Simulation summary

formula & space group & case & method & remark & A$_{iso}$(⁹⁹Tc) [MHz] & ⁹⁹Tc dipolar hyperfine constant b (A∥ = a + 2b) [MHz] \\
\hline
bixbyite In2O3 & Ia-3 & Tc on In's site, charge +2, spin 1, on the In site with 6 O at a mean 2.19 Å, about C2 symmetry, nucleus: Tc with 6 O at 1.90 to 2.13 Å, part of the defect and with the most spin & DD-PBE0 on HSE06 geometries & transition-metal guests' couplings missed their lab check; the orbital term is left out, and may be large & -327 & 44.2 \\
rutile (TiO$_{2}$) & - & Tc-on-Ti substitution, charge +1, spin 1, about C2 symmetry, nucleus: Tc with 6 O at 1.85 to 2.04 Å, part of the defect and with the most spin & DD-PBE0 on HSE06 geometries & transition-metal guests' couplings missed their lab check; the orbital term is left out, and may be large & -304 & 63.1 \\